DFT results

| compound | case | functional | remark | net charge on Si from ground-state IAO population analysis [e] |
|---|---|---|---|---|
| SiO2 on Si(110) (model 2) | Si atom (bonded to 3 O at 1.61 to 1.62 Å and 1 Si at 2.29 Å; 0.5 Å into the Si from the interface) in a stack | HSE06 | one small model of the interface | 1.46 |